An Ag atom occupying a Si lattice site in 4H-silicon carbide (4H polytype, charge 0, spin 3/2, on the hexagonal site of Si, about C3v symmetry, nucleus: Si with 4 C at 1.88 to 1.89 Å, 6.18 Å from the atom with the most spin, mean of 3 alike) was studied in DD-PBE0 on HSE06 geometries, where its integrated spin magnetization in the atom's Voronoi volume equals 0.005 electrons.
A pair made of a F atom occupying an O lattice site and a Ti atom occupying a Hf lattice site in monoclinic hafnium oxide (charge 0, spin 1/2, on the O site with 3 Hf at a mean 2.08 Å, about C1 symmetry, nucleus: Ti with 6 O at 2.00 to 2.32 Å and 1 F at 2.21 Å, part of the defect and with the most spin) was studied in HSE06, where its integrated spin magnetization in the atom's Voronoi volume equals 0.912 electrons, its l = 0 projected spin population in the atom's PAW sphere equals 0.005 electrons, its site-projected net spin of p character (PAW sphere) equals 0.006 electrons and its Nd↑ − Nd↓ in the atom's PAW sphere equals 0.880 electrons.
Within DD-PBE0 on HSE06 geometries, a pair made of a Si atom occupying a Ga lattice site and a Te atom occupying a P lattice site in zinc-blende gallium phosphide (F4̄3m, #216) (charge +1, spin 1/2, about C3v symmetry, nucleus: Si with 3 P at 2.24 Å and 1 Te at 2.87 Å, part of the defect and with the most spin) (remark: this charge is never the stable one) is found to have an integrated spin magnetization in the atom's Voronoi volume of 0.385 electrons.
A pair made of a B atom occupying a Si lattice site and a P atom occupying a Si lattice site in sinoite (disilicon dinitride oxide) (charge +1, spin 1/2, about C1 symmetry, nucleus: Si with 1 O at 1.60 Å and 3 N at 1.70 to 1.81 Å, 1.81 Å from the atom with the most spin) was studied in r2SCAN on HSE06 geometries (remark: not fully relaxed), where its integrated spin magnetization in the atom's Voronoi volume equals -0.006 electrons.
Within r2SCAN on HSE06 geometries, a substitutional Zn dopant in cubic diamond (carbon) (charge +1, spin 3/2, about Td symmetry, nucleus: C with 4 C at 1.53 to 1.54 Å, 2.33 Å from the atom with the most spin, mean of 12 alike) is found to have an integrated spin magnetization in the atom's Voronoi volume of 0.041 electrons.
A Cr atom occupying a Ti lattice site in rutile (titanium dioxide) (charge 0, spin 1, about C2 symmetry, nucleus: Ti with 6 O at 1.92 to 2.05 Å, 3.52 Å from the atom with the most spin, mean of 4 alike) was studied in DD-PBE0 on HSE06 geometries, where its integrated spin magnetization in the atom's Voronoi volume equals 0.009 electrons.
A F atom occupying an O lattice site in zirconium silicate (I4₁/amd, #141) (charge 0, spin 1/2, about Cs symmetry, nucleus: Si with 4 O at 1.63 to 1.64 Å, 3.65 Å from the atom with the most spin) was studied in HSE06 (remark: this charge is never the stable one), where its integrated spin magnetization in the atom's Voronoi volume equals 0.002 electrons, its l = 0 projected spin population in the atom's PAW sphere equals 0.001 electrons, its site-projected net spin of p character (PAW sphere) equals 0.001 electrons and its Nd↑ − Nd↓ in the atom's PAW sphere equals 0.001 electrons.
Within HSE06, a pair made of a Ga atom occupying a Hf lattice site and an O vacancy in HZO (Pc, #7) (polar orthorhombic phase, Hf and Zr in alternate (001) planes, charge 0, spin 1/2, on the O site with 2 Hf and 1 Zr at a mean 2.11 Å, about C1 symmetry, nucleus: Hf with 6 O at 2.00 to 2.23 Å, 3.97 Å from the atom with the most spin) (remark: this charge is never the stable one) is found to have an integrated spin magnetization in the atom's Voronoi volume of 0.052 electrons, a site-projected net spin of p character (PAW sphere) of 0.001 electrons and a Nd↑ − Nd↓ in the atom's PAW sphere of 0.016 electrons.
A substitutional Pt dopant in diamond-cubic germanium (at the measured lattice, charge -1, spin 1/2, about Cs symmetry, nucleus: Ge with 4 Ge at 2.45 Å, 6.2 Å from the atom with the most spin, mean of 2 alike) was studied in DD-PBE0 on HSE06 geometries (remark: sensitive to the k-mesh), where its integrated spin magnetization in the atom's Voronoi volume equals 0.035 electrons.
Be at an interstitial site in silicon-I (charge +1, spin 1/2, about D3d symmetry, nucleus: Si with 4 Si at 2.35 to 2.36 Å, 5.92 Å from the atom with the most spin, mean of 2 alike) was studied in DD-PBE0 on HSE06 geometries, where its integrated spin magnetization in the atom's Voronoi volume equals 0.008 electrons.
Within r2SCAN on HSE06 geometries, an Au atom occupying an In lattice site in zinc-blende indium phosphide (charge +1, spin 3/2, about Td symmetry, nucleus: In with 4 P at 2.56 Å, 7.24 Å from the atom with the most spin, mean of 12 alike) (remark: the ground state is unsure) is found to have an integrated spin magnetization in the atom's Voronoi volume of 0.002 electrons.
Within DD-PBE0 on HSE06 geometries, a pair made of a C atom occupying a Si lattice site and a Ge atom occupying a Si lattice site in β-silicon nitride (P6₃/m, #176) (charge -1, spin 1/2, about C1 symmetry, nucleus: Si with 4 N at 1.72 to 1.75 Å, 2.75 Å from the atom with the most spin) is found to have an integrated spin magnetization in the atom's Voronoi volume of 0.012 electrons.
Co on Hf's site in HfSiO4 (I41/amd) (charge -2, spin 3/2, about Cs symmetry, nucleus: Co with 6 O at 2.05 to 2.33 Å, part of the defect and with the most spin) was studied in PBEsol on HSE06 geometries, where its integrated spin magnetization in the atom's Voronoi volume equals 2.676 electrons.
Within r2SCAN on HSE06 geometries, a pair made of a Cl atom occupying an O lattice site and H at an interstitial site in monoclinic zirconia (P2₁/c, #14) (charge +1, spin 1/2, on the O site with 3 Zr at a mean 2.09 Å, about C1 symmetry, nucleus: Zr with 7 O at 2.05 to 2.29 Å, 3.17 Å from the atom with the most spin) (remark: this charge is never the stable one) is found to have an integrated spin magnetization in the atom's Voronoi volume of 0.135 electrons.
A pair made of an Al atom occupying a Ga lattice site and a F atom occupying a N lattice site in wurtzite gallium nitride (charge +1, spin 1/2, about Cs symmetry, nucleus: Ga with 4 N at 1.94 to 1.95 Å, 3.13 Å from the atom with the most spin, mean of 2 alike) was studied in DD-PBE0 on HSE06 geometries (remark: this charge is never the stable one), where its integrated spin magnetization in the atom's Voronoi volume equals 0.008 electrons.
A pair made of a Mg atom occupying a Zn lattice site and a W atom occupying an In lattice site in IGZO (P2/m, #10) (Ga and Zn ordered in rows, charge +1, spin 1, on the In site with 6 O at a mean 2.19 Å, about C1 symmetry, nucleus: W with 6 O at 2.02 to 2.12 Å, part of the defect and with the most spin) was studied in r2SCAN on HSE06 geometries (remark: sensitive to the k-mesh), where its integrated spin magnetization in the atom's Voronoi volume equals 1.489 electrons.